DFT results

With r2SCAN+rVV10, we obtain for SnGaSbSe5 (space group P-1) a formation energy from the elements of -0.46 eV per atom.
Calculations on K4Cu2(O2)(OH)6·10H2O (space group P-1) with r2SCAN+rVV10 yield a formation energy from the elements of -1.11 eV per atom.
With r2SCAN meta-GGA, we obtain for Al2GaMnTi4(021) (space group Pmmm) a γ_surf of 1.70 J m⁻².
Calculations on Pd13Co2Ti3Hf2 (space group P4/mmm) with r2SCAN meta-GGA yield an incompressibility of 192 GPa.
Calculations on In2GeSe5 (space group P-1) with r2SCAN+rVV10 yield a crystal density of 5.65 g/cm³, a formation energy with respect to competing phases of 62 meV atom⁻¹ and a cohesive energy of the solid of 3.33 eV per atom.
Calculations on Cr2PdRb2Se4 (space group Fmmm) with r2SCAN+rVV10 yield an incompressibility of 25 GPa.
Calculations on InCr2As3 (space group Cmc2_1) with r2SCAN+rVV10 yield a volume per atom of 18.7 Å^3/atom.
With r2SCAN meta-GGA, we obtain for VRhInO6 (space group Pc) (remark: the magnetic order is undecided) a total magnetic moment per atom of 0.11 μB/atom.
With r2SCAN meta-GGA, we obtain for AlCo3Mn2(041) (space group Cmmm) an electron work function of 3.94 eV.
With r2SCAN meta-GGA, we obtain for SnSr3O4 (space group P6_3mc) a crystal density of 5.35 g/cm³, a formation energy with respect to competing phases of 128 meV atom⁻¹ and a cohesive energy of the solid of 5.02 eV per atom.
With r2SCAN meta-GGA, we obtain for Mn2CoPd (space group Fm-3m) a volume per atom of 13.5 Å^3/atom.
With r2SCAN meta-GGA, we obtain for Ti3Nb2Mn5 (space group R-3m) a formation energy from the elements of -0.08 eV per atom.